Cd2SSe (P3m1) / GGA-PBE / V/N: 28.0 Å^3/atom
rutile GeO2 (P42/mnm) / GW (G0W0@PBE) / calculated bandgap energy: 3.05 eV; vs measured: band gap 4.68 eV (rutile)
NbWSi4 (C2/m), -3% biaxial strain in the (001) plane / r²SCAN / V/N: 13.5 Å^3/atom
PbSiGe₂ (P4̄m2, No. 115), -1% biaxial strain in the (001) plane / PET-MAD-S 1.6 (machine-learned potential) / E_strain: 1.510 meV atom⁻¹ / half-trace of the in-plane stress tensor (compression negative): -0.928 GPa
TaSbBr, atomically thin sheet, on the lattice of TaAsBr / GGA-PBE (remark: doubtful) / vacuum work function: 3.58 eV
LaNiHgSi (Cmmm, No. 65), -1% biaxial strain in the (001) plane / GGA-PBE / longest Si–X distance (X = first-shell neighbor): 2.473 Å / strain perpendicular to the (001) plane: 0.978 %
PbSnBi₂ (R3m, No. 160) / PBE+D3(BJ) / formation energy per atom: 0.11 eV atom⁻¹
lithium hexafluoromanganate(IV) (P3̄m1, No. 164), +2% biaxial strain in the (0001) plane / GGA-PBE / maximum local spin moment: 2.868 μB
TaNb₃C₄ (C2/m, No. 12), on the lattice of TaNb3N4 / GGA-PBE / calculated bandgap energy: 0.00 eV
Cd₃Se₂Te (P3̄m1, No. 164) / r²SCAN / V/N: 24.7 Å^3/atom
cadmium iodide, atomically thin sheet / GGA-PBEsol / ionization potential (IP): 6.29 eV
RhAg₃Sn₄ (P2/m, No. 10) / PET-OMAD-S (machine-learned potential) / formation energy per atom: -0.11 eV atom⁻¹
Mn2RuPtP2 (Pmn21) / GGA-PBEsol / lattice parameter a: 3.631 Å / cell parameter along the b axis: 6.098 Å / unit cell dimension c: 7.083 Å / density: 9.909 g/cc / mean distance to the closest neighbouring atom: 2.321 Å
Sn₃Si₂C₃ (Pm, No. 6) / PBE+D3 (remark: doubtful: it includes the strain energy of another functional's geometry) / formation energy per atom: 0.59 eV atom⁻¹
TaTiSi2 (P21/m) / GGA-PBE / density of states within about 0.2 eV of the Fermi energy: 0.532 states/eV per atom
Ge2V2Te5 (P-3m1) / HSE / total magnetic moment per atom: 0.45 μ_B/atom
Zn3Al2SnO8 (Cm) / GGA-PBEsol (remark: doubtful) / hole effective mass (harmonic mean over directions): 1.891 m_e
Ca₃Ag₂ (P4/mbm, No. 127) / GGA-PBE (remark: without LO-TO splitting) / highest Γ-point phonon frequency: 179 cm⁻¹
HfZrS₄ (P2/m, No. 10), +6.75% shear strain between [010] and [100] / PBE+D3(BJ) (remark: without LO-TO splitting) / highest Γ-point phonon frequency: 330 cm⁻¹
lithium scandium tetrafluoride (R3̄m, No. 166), at 7.5 GPa / GGA-PBE / lattice parameter a: 3.645 Å / unit cell dimension c: 16.27 Å / density: 3.403 g/cc / mean distance to the closest neighbouring atom: 2.069 Å / shortest Sc–neighbor distance in the first coordination shell: 1.966 Å / longest Sc–X distance (X = first-shell neighbor): 2.173 Å
PtSeTe (P3m1, No. 156), P3m1 order with 100% unlike pairs / r²SCAN+D3(BJ) / density of states within about 0.4 eV of the Fermi energy: 0.272 states/eV per atom / energy relative to the P3̄m1 ordering with 50% unlike pairs: -15.40 meV atom⁻¹
CdHgSSe (Pmm2, No. 25) / r²SCAN+rVV10 / V/N: 27.1 Å^3/atom
TiMnN (I4̄m2, No. 119) / MACE-MPA-0 (machine-learned potential) / K0: 94 GPa
Ga₄AlPAs₄ (R3m, No. 160), -2% biaxial strain in the (0001) plane / GGA-PBEsol / strain perpendicular to the (0001) plane: 0.980 %
Al₂PSb (P3m1, No. 156) / r²SCAN (remark: doubtful: it includes the strain energy of another functional's geometry) / formation energy per atom: -0.42 eV atom⁻¹
Al₃PAsSb (P3m1, No. 156), -1% uniaxial strain along [11-20] / GGA-PBEsol / calculated smallest direct gap: 0.467 eV
Al2PAs (R3m) / GGA-PBEsol / density: 3.063 g/cc / mean distance to the closest neighbouring atom: 2.398 Å / lattice parameter a: 3.942 Å / unit cell dimension c: 38.63 Å / average distance from the Al site to its 4 nearest neighbors: 2.415 Å
Sc₃BSn (Pm3̄m, No. 221) / GGA-PBEsol / lowest Γ-point phonon frequency excluding acoustic modes (imaginary reported as negative): 127.5 cm⁻¹
MgCdZn₂O₄ (Amm2, No. 38) / PET-OMat-S (machine-learned potential) / V/N: 14.0 Å^3/atom
Sc₂CuS₄ (I4/mmm, No. 139) / SevenNet-0 (machine-learned potential) / lowest Γ-point phonon frequency excluding acoustic modes (imaginary reported as negative): -145.2 cm⁻¹
Ni₄TiGeO₈ (F4̄3m, No. 216) / MACE-MPA-0 (machine-learned potential) (remark: not the ground state; without LO-TO splitting) / highest Γ-point phonon frequency: 730 cm⁻¹
NaLiMn₂Te₄ (Pm, No. 6) / GGA-PBE / formation energy per atom: -0.32 eV atom⁻¹